The P_N defect (next to 3 Hf and 3 Mo) in HfZr₂MoN₄ [P3m1] (1 in 16) was studied in PBEsol (remark: doubtful: two programs disagree under PBEsol), where its substitution energy equals 1.61 eV.
Within r²SCAN, As substituting for Si (3-fold site) in Hf3Ni2Si4 [C2/m] (1 in 12) is found to have a substitution energy of 0.80 eV.
The Al_Ge defect in CuTiGe [I4/mmm] (1 in 18) was studied in HSE06, where its substitution energy equals 0.94 eV.
Within HSE06, the In_Sn defect (site 3 of 3) in ordered SnSSe₀.₇₅Te₀.₂₅ [Cm] (1 in 8) is found to have a substitution energy of 0.34 eV.
The Rb_Cs defect (3-fold site) in Cs₄In₂S₅ [P1̄] (1 in 16) was studied in PBEsol+D3(BJ) (remark: doubtful: it includes the strain energy of another functional's geometry), where its substitution energy equals 0.25 eV.
Within LDA, Cl substituting for Se (site 4 of 4) in HfZr2TaSe8 [C2/m] (1 in 16) (remark: doubtful: it includes the strain energy of another functional's geometry) is found to have a substitution energy of -1.03 eV.
Within r²SCAN, the Te_P defect in MnFe₄B₂P [Fmmm] (1 in 4) (remark: doubtful) is found to have a substitution energy of 3.55 eV.
The O_C defect (next to 6 V) in VTaCSi [P3̄m1] (1 in 8) was studied in AM05 (remark: doubtful: it includes the strain energy of another functional's geometry), where its substitution energy equals -1.91 eV.